r2SCAN meta-GGA gives Al2Se3 in Cc a G of 23 GPa and an E of 56 GPa. r2SCAN meta-GGA predicts that VPd₁₅Sn₄ in P4/mmm, tetragonal has a G of 65 GPa and an E of 172 GPa. When MgF2 (P42/mnm) is measured, the shear modulus is 54.5 GPa (polycrystal). When MgF2 (tetragonal, P42/mnm) is measured, the Young's modulus is 117 GPa (ceramic). r2SCAN meta-GGA gives MgF2 in Pa-3 a G of 63 GPa and an E of 160 GPa. r2SCAN meta-GGA gives IrSn₂ in Fm3̄m, cubic a G of 36 GPa and an E of 99 GPa. r2SCAN meta-GGA gives NaAl(CO₃)(OH)₂ (dihydroxyaluminum sodium carbonate) in Imma, orthorhombic a G of 24 GPa and an E of 65 GPa. r2SCAN meta-GGA gives Ga₂TeSe₂ in I4₁md, tetragonal a G of 19 GPa and an E of 45 GPa. r²SCAN+rVV10 predicts that In₂Te₂S in R3m, rhombohedral has a G of 11 GPa and an E of 29 GPa. r2SCAN meta-GGA predicts that FeB-type lanthanum monosilicide has a G of 41 GPa and an E of 103 GPa. r2SCAN meta-GGA gives PbCdF₆ in R3̄, rhombohedral a G of 14 GPa and an E of 33 GPa. r2SCAN meta-GGA gives FeCu in P4/mmm a G of 70 GPa and an E of 183 GPa. r²SCAN+rVV10 predicts that Sc₅SiTe₅ in C2/m, monoclinic has a G of 40 GPa and an E of 99 GPa. r²SCAN+U gives La₂Ni₂O₅ in C2/c, monoclinic a G of 41 GPa and an E of 111 GPa. r2SCAN meta-GGA predicts that Cu₂SnSe₂S in Cmc2₁, orthorhombic has a G of 26 GPa and an E of 69.5 GPa. r2SCAN meta-GGA predicts that Ba₂MnS₃ in Pnma, orthorhombic has a G of 26 GPa and an E of 66 GPa. r2SCAN meta-GGA predicts that La₂NF in R3̄m, rhombohedral has a G of 48 GPa and an E of 123 GPa. r²SCAN+U gives Li₃CrO₄ (lithium chromate(V)) in Pmn2₁, orthorhombic a G of 35 GPa and an E of 89 GPa. r2SCAN meta-GGA predicts that Pt₉Cu₃B₅ in P6̄2m, hexagonal has a G of 44 GPa and an E of 124 GPa. r2SCAN meta-GGA predicts that Mg₉Si₅ in P6₃/m, hexagonal has a G of 43 GPa and an E of 104 GPa. r²SCAN+rVV10 predicts that AsSe₂ in P2₁, monoclinic has a G of 11 GPa and an E of 28 GPa. r2SCAN meta-GGA gives Hf3Si2 in P4/mbm a G of 105 GPa and an E of 255 GPa. r2SCAN meta-GGA predicts that MnGa2Al6 in P-62m has a G of 34 GPa and an E of 90 GPa. r2SCAN meta-GGA predicts that MoP4 in C2/c has a G of 105 GPa and an E of 254 GPa. r2SCAN meta-GGA gives B₆As (boron subarsenide) in R3̄m, rhombohedral a G of 184 GPa and an E of 418 GPa. r2SCAN meta-GGA predicts that Sc(CH₃PO₃)F·H₂O in P2₁2₁2₁, orthorhombic has a G of 25 GPa and an E of 55 GPa. r²SCAN+rVV10 gives Rb3HTe in Pm-3m a G of 12 GPa and an E of 28 GPa. r2SCAN meta-GGA gives TiNiH₃ in Cmcm, orthorhombic a G of 71 GPa and an E of 187 GPa. r²SCAN+U gives Mn₃(AsO₄)₂ (manganese(II) arsenate) in P2₁/c, monoclinic a G of 32 GPa and an E of 84 GPa. r2SCAN meta-GGA predicts that AgHg₂AlS₄ in I4̄2m, tetragonal has a G of 17 GPa and an E of 47 GPa. r²SCAN+U predicts that LiGdMo₂O₈ (lithium gadolinium molybdate) in P2/c, monoclinic has a G of 35 GPa and an E of 92 GPa. r²SCAN+rVV10 gives Zr4NbTe4 in I4/m a G of 32 GPa and an E of 84 GPa. r²SCAN+D4 predicts that C₂H₄O₂SeS in Pc, monoclinic has a G of 8 GPa and an E of 20 GPa. r2SCAN meta-GGA predicts that Zr₅HgPb₃ in P6₃/mcm, hexagonal has a G of 59 GPa and an E of 149 GPa.